Compound; Symmetry; Functional; Calculated density [g cm⁻³]; ΔE vs. competing phases [meV per atom]; Cohesion energy [eV/atom]; DOS(E_F) [per eV per atom]
IrGe2; Fm-3m; DFT-r2SCAN; 10.82; 49; 5.16; 0.38